Within DFT (LDA), ZrSi5N8 in I-4 (remark: doubtful) is found to have a hole effective mass (harmonic mean over directions) of 1.564 m0.

Within DFT-PBE, hexagonal boron nitride (-1% biaxial strain in the (0001) plane) (remark: doubtful) is found to have a hole effective mass (harmonic mean over directions) of 1.054 m0.